formula	space group	case	method	result
chalcopyrite CuBSe2	-	-3% uniaxial strain along [001]	r2SCAN	energy relative to the unstrained cell 4.065 meV/atom; uniaxial stress, positive in tension -2.464 GPa
B2NP	P3m1	+1% biaxial strain in the (10-10) plane	PBEsol	energy relative to the unstrained cell 3.058 meV/atom; mean in-plane stress, positive in tension 5.756 GPa
CuAu-ordered copper aluminium diselenide	-	+1.6% uniaxial strain along [110]	LDA	energy relative to the unstrained cell 0.617 meV/atom; uniaxial stress, positive in tension 0.607 GPa
2H-SiC	P63mc	+0.8% biaxial strain in the (11-20) plane	r2SCAN-L	energy relative to the unstrained cell 2.117 meV/atom; mean in-plane stress, positive in tension 4.396 GPa
tetragonal Ti4Cr	I4/m, no. 87	+3% biaxial strain in the (001) plane, other dimensions held	CHGNet 0.3.0 (machine-learned potential)	energy relative to the unstrained cell 19.30 meV/atom; mean in-plane stress, positive in tension 5.988 GPa
SnGe3	P3m1	-2% uniaxial strain along [11-20]	MACE-MPA-0 (machine-learned potential)	energy relative to the unstrained cell 2.648 meV/atom; uniaxial stress, positive in tension -1.623 GPa
triclinic Hf2NbV5S12	P1, no. 1	+2.4% biaxial strain in the (001) plane	PBEsol	energy relative to the unstrained cell 9.480 meV/atom; mean in-plane stress, positive in tension 3.207 GPa
Ca3N2	P-3m1	+2.4% biaxial strain in the (10-10) plane	r2SCAN+D3(BJ)-ATM	energy relative to the unstrained cell 3.610 meV/atom; mean in-plane stress, positive in tension 1.454 GPa